First-principles data

rev-vdW-DF2 predicts that the band of the wag of SiH2 bonded to two O (mixed with the Si-O stretch of OH bonded to Si; one mode per cell) at the reacting site after the step O-SiH3* + H2O → O-SiH2(OH)* + H2 (earlier: SiH3(NiPr2) binds at O-H and loses NiPr2 as HNiPr2) on amorphous InGaZnO4 with 6.9 OH per nm² (1.2 nm² cell) (remark: such values missed their lab check in r2SCAN+rVV10; one small patch, and a learned potential made the glass; the product may have lower forms) has a harmonic wavenumber of 906 cm-1.
hybrid DFT (HSE06) gives Ce on Ge's site in GeSi3 (space group P-4m2) (an ordered alloy) (remark: a charge may not be stable; this method missed its lab check on levels) a zero phonon line (hole capture at charge -1) of 0.49 eV, a relaxation energy (hole capture at charge -1) of 0.16 eV, a mean phonon energy (hole capture at charge -1) of 26 meV, a lower bound on the Huang Rhys factor (hole capture at charge -1) of 6.3, a classical barrier to nonradiative capture (hole capture at charge -1) of 0.16 eV and an emission peak if radiative (hole capture at charge -1) of 0.33 eV.
DFT (PBEsol) gives tetragonal P42/nmc Hf0.5Zr0.5O2 co-doped with La on 3.12% of cation sites and H on 1.56% of anion sites (stress-free, one quasi-random Zr16Hf15LaO63H cell) (remark: the same calculation in r2SCAN+rVV10 missed its lab check) a mean static permittivity (at fixed strain) of 62.6, a lowest principal static permittivity (at fixed strain) of 20.1, a middle principal static permittivity (at fixed strain) of 74.1 and a highest principal static permittivity (at fixed strain) of 93.6.
r2SCAN molecular dynamics predicts that one impact of a neutral 25 eV Kr atom on monolayer of MoS2 (incident along the normal, on a line that passes 1.44 Å from S at the top and 1.89 Å from S at the top, slab at 0 K, depths below the host's highest atom, negative above it) (remark: one trajectory, not a mean) has a gain in potential energy (at 1.3 fs) of -0.03 eV, a gain in potential energy (at 9.8 fs) of 0.10 eV, a gain in potential energy (at 18.5 fs) of 0.97 eV, a gain in potential energy (at 27.4 fs) of 4.17 eV, a gain in potential energy (at 37.6 fs) of 9.88 eV and a gain in potential energy (at 54.3 fs) of 16.15 eV.
optB88-vdW//rev-vdW-DF2 predicts that cyclo[CH2CH2CH2CHCH] adsorbed on Al-terminated D023-ZrAl3(110) (remark: the same calculation in rev-vdW-DF2 missed its lab check) has an adsorption energy (negative if bound) of -1.07 eV and a formation energy (against CH4(g) and H2(g)) of 3.74 eV.
r2SCAN+rVV10//rev-vdW-DF2 gives the reaction MoCl5* → MoCl4* + Cl* on Si-terminated Mo3Si(110) precovered with 5.9 CH3 per nm² (1.35 nm² cell) (remark: the same calculation in rev-vdW-DF2 missed its lab check on clean surfaces' barriers; the layer rearranges into a higher form than its reference, and a lower one may exist) an activation barrier from the adsorbed reactant of 0.48 eV, an energy of the transition state relative to the gas-phase reactant of -2.23 eV and an energy of the transition state less that on the clean surface, both relative to the gas of 1.31 eV.
PBE0-D3(BJ) on r2SCAN+rVV10 geometries gives the reaction S-S + HBr → S-Br + H-S of one molecule with one S-S bond in amorphous GeS2 network (mean over 3 typical bonds) (remark: the same calculation in r2SCAN+rVV10 missed its lab check on reaction energies; a learned potential made the glass; many such bonds gave no path) a reaction energy (from the free gas and the empty glass, negative if favourable) of 0.35 eV.
DFT (r2SCAN) gives ZnO (space group P63mc) (wurtzite structure, in compression along [2-1-10], other stresses relaxed) a transverse strain (perpendicular to the load and to [0001], at 0.8% compressive strain) of 0.4 %, a transverse strain (perpendicular to the load and to [0001], at 2% compressive strain) of 0.9 %, a transverse strain (perpendicular to the load and to [0001], at 4% compressive strain) of 1.8 %, a transverse strain (perpendicular to the load and to [0001], at 6% compressive strain) of 2.6 %, a transverse strain (perpendicular to the load and to [0001], at 8% compressive strain) of 3.4 % and a transverse strain (perpendicular to the load and to [0001], at 10% compressive strain) of 4.2 %.
r2SCAN on HSE06 geometries predicts that the Fe-N pair (Fe_{Ga}–N_{i}) in gallium nitride (GaN) (charge 0, spin 2, about Cs symmetry, nucleus: N with 3 Ga at 1.92 to 1.95 Å and 1 Fe at 1.99 Å, 1.99 Å from the atom with the most spin, mean of 2 alike) has a quadrupole coupling eQVzz/h of ¹⁴N of -0.60 MHz and a net spin on the atom (in its Voronoi cell) of 0.131 electrons.
PBEsol on HSE06 geometries gives the Lu-Nb pair (Lu_{Hf}–Nb_{Hf}) in monoclinic hafnium oxide (space group P21/c, #14) (charge -1, spin 1/2, about C1 symmetry, nucleus: Hf with 7 O at 2.04 to 2.24 Å, 3.41 Å from the atom with the most spin) (remark: hardly checked against measurements for such a metal; the isotropic part lacks core polarization) an isotropic ¹⁷⁷Hf hyperfine coupling a of 22.3 MHz and an axial ¹⁷⁷Hf hyperfine coupling b (A∥ = a + 2b) of 0.45 MHz.
r2SCAN molecular dynamics gives the recoil ejection of H from the surface of HCl-modified Ge(100) (1.6 HCl nm⁻² added to the bare p(2×2) buckled-dimer surface) (kick along the outward normal to the H atom, which has 1 H-Ge bond to the surface and lies 0.51 Å below the highest atom, 1.28 nm² cell at 0 K, one trajectory after a recoil of 3.286 eV) a force pulling the H back (at 2.28 fs) of 2.72 eV/Å, a force pulling the H back (at 5.34 fs) of 2.18 eV/Å, a force pulling the H back (at 10 fs) of 0.67 eV/Å and a force pulling the H back (at 16.69 fs) of 0.26 eV/Å.
r2SCAN+rVV10 predicts that perovskite BaTiO3:Mg,Nb (1 Mg_Ti + 2 Nb_Ti per 8 f.u.) (lowest arrangement found, stress-free, space group Cm, pseudocubic axes a ≤ b ≤ c) (remark: not checked against measurements; includes local shifts around the defects) has a mean polar displacement of Ti along a of 0.066 Å, a mean polar displacement of Ti along b of 0.112 Å and a mean polar displacement of Ti along c of 0.112 Å.
r2SCAN on r2SCAN+rVV10 geometries predicts that an F atom (bonded to Ta; accepting an H bond from O; one of 4 alike) of intact adsorbed TaF5 on α-cristobalite SiO2(101) with 2.4 OSiMe3 and 2.4 OH per nm² (coverage 0.61 per nm²) (remark: one of several forms of this termination) has a Bader charge of F (ground state) of -0.68 e, a Bader charge of F (with the core hole, counting its charge) of 0.03 e, an adsorbate's gain of Bader electrons with the core hole (which overstates the charge transfer) of 0.10 and a range of the initial-state F 1s shifts over the like atoms (highest less lowest) of 0.19 eV.
r2SCAN with a full core hole predicts that an O atom (neighbours Ga at 1.84 Å (which has 4 O), Zn at 1.90 Å (4 O), Zn at 1.96 Å (4 O)) in amorphous Ga-Zn-O with Ga:Zn = 1:1 (defect-free, quenched sample 5, 1 eV broadening, energy scale calibrated to ZnO's measured peak) (remark: not checked against measurements; a learned potential made the glass) has a peak cross-section of the O K-edge absorption (1st of 3 peaks) of 1.07 Mb, a peak cross-section of the O K-edge absorption (2nd of 3 peaks) of 0.90 Mb and a peak cross-section of the O K-edge absorption (3rd of 3 peaks) of 0.46 Mb.
DFT (r2SCAN) gives an O atom (neighbours Ga at 1.89 Å (which has 4 O), Zn at 1.98 Å (4 O), In at 2.13 Å (4 O), Ga at 2.18 Å (5 O); 3.51 Å from the defect) at an O vacancy holding one H (charge 0; as H on metal; the missing O was bonded to 2 In and 2 Ga; nearest metals Ga at 2.0 Å, In at 2.1 Å, Ga at 2.2 Å, In at 2.2 Å and Zn at 3.4 Å) in amorphous multicomponent oxide with In, Ga and Zn cations in a mole ratio of 2:3:1 (remark: not checked against measurements; a learned potential made the glass; it may ionize in a larger cell; this form is never the stable one in HSE06) an isotropic ¹⁷O hyperfine coupling of -83.0 MHz, a principal ¹⁷O hyperfine value (smallest in size) of -74.0 MHz, a principal ¹⁷O hyperfine value (middle in size) of -74.0 MHz and a principal ¹⁷O hyperfine value (largest in size) of -100 MHz.
PBE0-D3(BJ)/SMD//B3LYP-D4 gives the aqueous oxidation of the Si-Si bond of SiF3-SiH2CH3 (a cluster model of carbon-doped silicon) by H2O2 (3 further explicit waters, etchant at 1 mol/L, multistep oxidation) (remark: this method missed its lab check; the change with temperature is unreliable) a log10 of the Eyring rate per bond in s⁻¹ (80 °C, 1 mol/L of etchant) of 2.7.
HISS predicts that F on O's site in amorphous In-Ga oxide (In:Ga = 3:1) (at an O site originally bonded to Ga at 1.84 Å, Ga at 1.98 Å, In at 2.24 Å, In at 2.43 Å) (remark: a learned potential made the glass; not checked against measurements; one site in one model) has a Fermi level, counted upwards from the conduction band minimum, at which the ion takes two electrons and parts into a neutral O vacancy and a distant ion (charge +1) of 0.81 eV.
HISS gives Nb-on-Hf substitutional defect near the amorphous HfO2/amorphous SiO2 heterointerface (0.2 Å into the amorphous HfO2 from interface 2, at a site bonded to 7 O) (remark: one site in one model; not converged with the cell's size; the same calculation in HSE06 missed its lab check) a transition level above valence band of amorphous HfO2 (0/-1) of 4.75 eV.
binary-encounter-Bethe (BEB) theory on G0W0 levels//ωB97X-D3(BJ) predicts that gaseous GaMe(OH) (name: hydroxo(methyl)gallium) (remark: not checked against measurements) has a total electron-impact ionization cross section at 8 eV of 0.0228 Å², a total electron-impact ionization cross section at 10 eV of 0.263 Å², a total electron-impact ionization cross section at 12 eV of 0.585 Å², a total electron-impact ionization cross section at 15 eV of 1.48 Å², a total electron-impact ionization cross section at 20 eV of 3.34 Å² and a total electron-impact ionization cross section at 30 eV of 5.88 Å².
RPBE//rev-vdW-DF2 predicts that Ni(CO)4 adsorbed on Ni/Si-terminated NiSi(111) precovered with 4.3 I per nm² (1.16 nm² cell) (remark: the same calculation in rev-vdW-DF2 missed its lab check on clean surfaces; an adsorbed state may be short-lived; it binds differently on the clean surface) has a change in adsorption energy from the clean surface (positive if weaker) of -0.27 eV.
TASK on r2SCAN geometries predicts that F-43m GaAs with [Zr_Ga] = 1.4×10²¹ cm⁻³ (6.25% of Ga sites) (periodic array of neutral dopants, at the undoped r2SCAN lattice, no spin-orbit coupling) (remark: not checked against measurements) has a calculated mean energy of the majority-spin impurity band in the gap (above the valence band edge) of 1.51 eV, a calculated bottom of the majority-spin impurity band in the gap (above the valence band edge) of 1.30 eV, a calculated top of the majority-spin impurity band in the gap (above the valence band edge) of 1.65 eV, a filling of the majority-spin impurity band in the gap of 50 %, a share on Zr of the majority-spin impurity band in the gap of 70 % and a share on Zr's neighbors of the majority-spin impurity band in the gap of 4 %.
PBE0-D3(BJ)/SMD//B3LYP-D4 predicts that Ge–O bond scission in Ge(OH)-OGeOH, a molecular model of GeO, via acidic hydrolysis with H3O⁺ in water (3 further explicit waters, etchant at 1 mol/L, associative path) (remark: this method missed its lab check) has a Gibbs energy barrier at 25 °C (largest rise from the reactants or any minimum reached first) of 37.0 kJ/mol and a log10 of the Eyring rate per bond in s⁻¹ (25 °C, 1 mol/L of etchant) of 6.3.
DFT (r2SCAN) gives polar orthorhombic (Pca21) ZrO2 with Er on 6.25% of the cation sites and compensating vacancies on 1.56% of the O sites (clamped to the polar phase's (111) plane at 0% biaxial strain, in its own lowest orientation, one quasi-random Zr30Er2O63 cell) (remark: not checked against measurements) an energy relative to the polar Pca21 film of 0.0 meV per formula unit.
DFT (PBEsol) gives He interstitial migration in B1 tantalum carbide (path: the lowest for long-range travel) (remark: not checked against measurements) a lowest principal value of the saddle's elastic dipole less the ground state's orientation average (positive if it expands the crystal) of -10.6 eV, a middle principal value of the saddle's elastic dipole less the ground state's orientation average (positive if it expands the crystal) of 9.4 eV and a highest principal value of the saddle's elastic dipole less the ground state's orientation average (positive if it expands the crystal) of 12.2 eV.